First-principles data

Hf$_{4}$NSe$_{5}$ in C2/m was studied in DFT (r2SCAN), where its plasma energy equals 2.29 eV, its RMS Fermi velocity equals 3.95 ×10⁵ m/s, its interconnect figure of merit ρλ equals 40.2 ×10⁻¹⁶ Ω m², its plasma frequency along the direction where it is lowest equals 0.96 eV, its largest principal plasma frequency equals 3.58 eV and its ρλ along the most favorable axis equals 17.0 ×10⁻¹⁶ Ω m².
InPd$_{3}$Pt$_{4}$ in I4/mmm was studied in DFT (r2SCAN), where its NN Pd–Pt separation equals 2.78 Å and its NN Pd–In separation equals 2.79 Å.